Within DFT-r2SCAN, Cs₃(SeO₄)₂ in C2, #5 is found to have an energy above hull of 72 meV/atom, a cohesive energy of 3.58 eV/atom and a density of 4.19 g/cm³.
Within r2SCAN+rVV10, RbSrInBr6 in P-31c is found to have a field gradient Vzz (Rb) of -0.099 ×10²¹ V/m², a field gradient's asymmetry (Rb) of 0.00, a quadrupole coupling size (Rb) of 0.321 MHz, a highest NQR line (Rb) of 0.160 MHz, a field gradient Vzz (Sr) of 2.35 ×10²¹ V/m² and a field gradient's asymmetry (Sr) of 0.00.
Within r2SCAN shifted to the HSE06 gap, Li₂V₂O₃(PO₄)₂ in P2₁2₁2, #18 is found to have an onset of direct absorption at 1 per μm of 3.35 eV, a computed onset above band gap of 0.03 eV, an onset of direct absorption at 10 per μm of 3.48 eV, a direct absorption at 589 nm of 0.00 per μm and an efficiency of an ideal solar cell 0.5 μm thick by direct absorption of 2.0 %.
Sc3Ag4Zn4 in Immm was studied in DFT-r2SCAN, where its absorption of a small sphere in water (400 to 700 nm) equals 26 μm²/μm³ and its absorption of a small sphere in water (700 to 1350 nm) equals 5.1 μm²/μm³.